Computed values

| Compound | Symmetry | System | Functional | Remark | Result |
|---|---|---|---|---|---|
| germanium(II) selenide | R-3m | under +3.6% shear between [1-100] and [11-20] | LDA | - | wavenumber of the lowest-lying optical phonon at the Brillouin zone centre (negative if imaginary) 71.81 cm^-1 |
| LaCuAs | P6_3/mmc | - | HSE06 | - | wavenumber of the lowest-lying optical phonon at the Brillouin zone centre (negative if imaginary) 94.88 cm^-1 |
| Hf3V3C2N4 | P3m1 | - | HSE06 | - | mean atomic volume 10.2 Å3/atom |
| LuWO4 | P2/c | under 10 GPa pressure | HSE06 | doubtful: the run may have ended in a false, metastable or unconverged electronic or spin state | theoretical band gap E_g 0.00 eV |